Simulation summary

compound, space group, method, crystal density [g/cm^3], formation energy ΔEcp relative to the most competing phases [meV atom⁻¹], cohesion energy [eV atom⁻¹]
Sr4PbO5, C2/m, r²SCAN+rVV10, 6.21, 23, 5.18